First-principles data

AK13 run on CrPO4F (C2/c), neutral P interstitial, 28-atom cell finished: total magnetization of the cell = 13 μ_B, largest local magnetic moment (spin contribution) = 3.796 μ_B
OFR2 run on zinc monoselenide (ZnSe), Ir_Zn, on 1 of 16 sublattice sites finished: total magnetization of the cell = 3 μ_B, largest local magnetic moment (spin contribution) = 1.638 μ_B
SCAN+rVV10 run on trigonal ordered Mg0.125Cd0.5Zn0.375S (P3m1, No. 156), In_Zn (site 3 of 3), In doping level: 16.7% (remark: doubtful: the moment doesn't fit the electron count, so bands are partly filled on this k-mesh) finished: total magnetization of the cell = 0.755 μ_B, largest local magnetic moment (spin contribution) = 0.185 μ_B
PBEsol+D3(BJ) run on orthorhombic La2SrO4 (Cmcm, No. 63), Ba_La, Ba doping level: 25% finished: total magnetization of the cell = 1 μ_B, largest local magnetic moment (spin contribution) = 0.421 μ_B
rVV10 run on AgNCO (Cmcm), Cr substituting for Ag, 1 in 8 (remark: doubtful: the moment doesn't fit the electron count, so bands are partly filled on this k-mesh) finished: total magnetization of the cell = 4.264 μ_B, largest local magnetic moment (spin contribution) = 3.272 μ_B
DFT (LDA) run on RbAuI4O12 (C2), Sn substituting for I (site 1 of 2), 1 in 8 (remark: doubtful) finished: total magnetization of the cell = 0.073 μ_B, largest local magnetic moment (spin contribution) = 0.012 μ_B
DFT (LDA) run on monoclinic Al5GaAs3Sb3 (Pm, No. 6), neutral V_Sb (site 3 of 3), periodic cell with 24 atoms (remark: doubtful) finished: total magnetization of the cell = 0.469 μ_B, largest local magnetic moment (spin contribution) = 0.117 μ_B
DFT (r2SCAN) run on orthorhombic BeGePAs (I212121, No. 24), neutral Be_As, periodic cell with 64 atoms finished: total magnetization of the cell = 1 μ_B, largest local magnetic moment (spin contribution) = 0.180 μ_B